First-principles data

Calculations on an isolated system of one neutral phosphorus atom and one neutral antimony atom (lowest state found, referenced to the free atoms) with scalar-relativistic PBE0 (remark: not checked against measurements) yield an interaction energy (0.7 Å apart) of 507.8 eV, an interaction energy (0.8 Å apart) of 308.2 eV, an interaction energy (0.9 Å apart) of 192.8 eV, an interaction energy (1 Å apart) of 125.0 eV, an interaction energy (1.1 Å apart) of 83.12 eV and an interaction energy (1.2 Å apart) of 55.67 eV.

With scalar-relativistic Hartree-Fock, we obtain for an isolated system of one neutral beryllium atom and one neutral lutetium atom (lowest state found, referenced to the free atoms) (remark: not checked against measurements) an interaction energy (1.6 Å apart) of 5.388 eV, an interaction energy (1.8 Å apart) of 2.884 eV, an interaction energy (2 Å apart) of 1.259 eV, an interaction energy (2.2 Å apart) of 0.429 eV and an interaction energy (2.4 Å apart) of -0.058 eV.

Calculations on an isolated system of one neutral ruthenium atom and one neutral thallium atom (lowest state found, referenced to the free atoms) with scalar-relativistic ωB97M-V (remark: not checked against measurements; lacks spin-orbit coupling, which matters here) yield an interaction energy (1.8 Å apart) of 8.636 eV, an interaction energy (2 Å apart) of 2.461 eV, an interaction energy (2.2 Å apart) of -0.149 eV and an interaction energy (2.4 Å apart) of -1.084 eV.

With scalar-relativistic PBE0, we obtain for an isolated pair of neutral Se and Rh atoms (lowest electronic state found, relative to the separate atoms) (remark: not checked against measurements) an interaction energy (0.7 Å apart) of 715.4 eV, an interaction energy (0.8 Å apart) of 441.1 eV, an interaction energy (0.9 Å apart) of 276.5 eV, an interaction energy (1 Å apart) of 171.9 eV, an interaction energy (1.1 Å apart) of 105.1 eV and an interaction energy (1.2 Å apart) of 63.98 eV.

With scalar-relativistic r2SCAN, we obtain for an isolated system of one neutral oxygen atom and one neutral zinc atom (lowest state found, referenced to the free atoms) (remark: not checked against measurements) an interaction energy (0.9 Å apart) of 50.22 eV, an interaction energy (1 Å apart) of 28.84 eV, an interaction energy (1.1 Å apart) of 15.61 eV, an interaction energy (1.2 Å apart) of 7.608 eV, an interaction energy (1.3 Å apart) of 2.926 eV and an interaction energy (1.4 Å apart) of 0.326 eV.

With scalar-relativistic Hartree-Fock, we obtain for an isolated system of one neutral helium atom and one neutral germanium atom (lowest state found, referenced to the free atoms) (remark: not checked against measurements) an interaction energy (0.7 Å apart) of 55.57 eV, an interaction energy (0.8 Å apart) of 33.89 eV, an interaction energy (0.9 Å apart) of 20.90 eV, an interaction energy (1 Å apart) of 13.10 eV, an interaction energy (1.1 Å apart) of 8.386 eV and an interaction energy (1.2 Å apart) of 5.501 eV.

Calculations on an isolated pair of neutral K and Ge atoms (lowest electronic state found, relative to the separate atoms) with scalar-relativistic Hartree-Fock (remark: not checked against measurements) yield an interaction energy (1.8 Å apart) of 7.059 eV, an interaction energy (2 Å apart) of 4.064 eV, an interaction energy (2.2 Å apart) of 1.789 eV, an interaction energy (2.4 Å apart) of 0.376 eV and an interaction energy (2.6 Å apart) of -0.432 eV.

With scalar-relativistic ωB97M-V, we obtain for an isolated system of one neutral phosphorus atom and one neutral arsenic atom (lowest state found, referenced to the free atoms) (remark: not checked against measurements) an interaction energy (1.1 Å apart) of 52.50 eV, an interaction energy (1.2 Å apart) of 33.01 eV, an interaction energy (1.3 Å apart) of 19.42 eV, an interaction energy (1.4 Å apart) of 10.12 eV, an interaction energy (1.5 Å apart) of 3.948 eV and an interaction energy (1.6 Å apart) of 0.008 eV.